DFT results

bare Cu(111), dicarbonyl(cyclopentadienyl)(ethyl)ruthenium adsorbed, 0.88 nm² cell | r2SCAN+rVV10 | shortest distance from the molecule's H to the surface's Cu 2.03 Å | net Bader charge of the adsorbed molecule -0.05 e